r2SCAN+SOC gives Y2PdGa in P4/mmm a heat of formation of -0.79 eV/atom.
r2SCAN+SOC gives Ta2Ru3Rh3 in Pm (remark: doubtful: it includes the strain energy of another functional's geometry) a heat of formation of -0.41 eV/atom.
r2SCAN-L gives MgHfSb in P4/nmm a heat of formation of -0.46 eV/atom.
PBEsol gives In6GaAsP2Sb4 in Cm a heat of formation of -0.10 eV/atom.
r2SCAN+D3(BJ) gives ZrTi2SnSe8 in P2 a heat of formation of -1.10 eV/atom.
BEEF-vdW predicts that V7Si in I4/mmm (remark: doubtful: it includes the strain energy of another functional's geometry) has a heat of formation of -0.17 eV/atom.
r2SCAN+D3(BJ)-ATM gives Ti3Ru4Al in I4/mmm a heat of formation of -0.87 eV/atom.
PBEsol predicts that Sr2PdSn3 in Fmmm has a heat of formation of -0.67 eV/atom.